Na2KCl3 (space group P-3m1, no. 164) by DFT-r2SCAN → volume 25 Å³ per atom
Mo2WTe6 (space group C2/m, no. 12) by r2SCAN+rVV10 → density 8.139 g/cm³, mean distance to the nearest neighbour 2.679 Å, lattice constant a 14.67 Å, lattice constant b 3.512 Å, lattice constant c 10.72 Å, β of the conventional cell 122.6 °
beta-Zn2V2O7 (space group C2/m), -3% biaxial strain in the (001) plane by HSEsol → theoretical band gap 3.7 eV
Mg6W (space group Fm-3m, no. 225) by DFT-r2SCAN → bulk modulus 56 GPa